Simulation summary

| Crystal | Space group | Case | Functional | Remark | Result |
|---|---|---|---|---|---|
| KO₆RuTe | P312, trigonal | (11-20)-oriented surface, 10.4 Å thick film | PBEsol | not the ground state; doubtful: the run may have ended in a false, metastable or unconverged electronic or spin state | density of states N(E) averaged over approximately EF ± 0.2 eV 0.802 states/eV per atom |
| C₅Hf₂NbTa₂ | I4/mmm, tetragonal | - | optB88-vdW | - | density of states N(E) averaged over approximately EF ± 0.2 eV 0.303 states/eV per atom |
| CrZrTaC3 | Imm2 | (010) surface, 6.7 Å film | r2SCAN+rVV10 | - | density of states N(E) averaged over approximately EF ± 0.2 eV 0.303 states/eV per atom; DOS spin polarization near EF 34.92 %; max. atomic spin moment ms 2.356 μ_B |
| Ti5RhCo4 | P4/mmm | (110) surface, 8.3 Å film | PBEsol | doubtful | density of states N(E) averaged over approximately EF ± 0.2 eV 0.933 states/eV per atom; max. atomic spin moment ms 0.117 μ_B |
| Zr | Fm-3m | (110) surface, 14.2 Å film | LDA | - | density of states N(E) averaged over approximately EF ± 0.2 eV 1.603 states/eV per atom |
| CrIr₅ | - | thin film exposing the (10-10) face, film thickness ca. 12 Å, Miller–Bravais indices {11-20} in the hexagonal parent, Co substitution at the outermost Ir positions | PBEsol | doubtful | density of states N(E) averaged over approximately EF ± 0.2 eV 1.260 states/eV per atom; DOS spin polarization near EF -31.43 %; max. atomic spin moment ms 1.807 μ_B |
| MoFe2Al | Fm-3m | (110) surface, 4.1 Å film | LDA | not the ground state; doubtful | density of states N(E) averaged over approximately EF ± 0.2 eV 1.336 states/eV per atom |
| AlCY | Cmcm, orthorhombic | - | PBEsol | - | density of states N(E) averaged over approximately EF ± 0.2 eV 0.136 states/eV per atom; Hill-averaged shear modulus GH 76.21 GPa; E_VRH 184.8 GPa; Poisson's ratio (Hill) 0.213; speed of sound (longitudinal, polycrystalline) 6.861 km s⁻¹; S-wave velocity of the polycrystalline material 4.144 km s⁻¹ |
| Sc₃Te₄ | C2/m, monoclinic | - | PBEsol | - | density of states N(E) averaged over approximately EF ± 0.2 eV 0.508 states/eV per atom; Hill-averaged shear modulus GH 29.08 GPa; E_VRH 72.76 GPa; Poisson's ratio (Hill) 0.251; speed of sound (longitudinal, polycrystalline) 3.964 km s⁻¹; S-wave velocity of the polycrystalline material 2.286 km s⁻¹ |
| In₂SSc₂ | R-3m, rhombohedral | (11-20)-oriented surface, 8.7 Å thick film | PBEsol | - | density of states N(E) averaged over approximately EF ± 0.2 eV 0.729 states/eV per atom |
| NbTa₁₀ | - | thin film exposing the (001) face, approximately 7 Å thick, {510} in cubic notation, with titanium replacing the outermost tantalum | PBEsol | - | density of states N(E) averaged over approximately EF ± 0.2 eV 1.287 states/eV per atom |
| AsLa₂Te | P4/mmm, tetragonal | - | r2SCAN+SOC | - | density of states N(E) averaged over approximately EF ± 0.2 eV 0.396 states/eV per atom; mean magnitude of the group velocity on the Fermi surface 6.666 10⁵ m/s |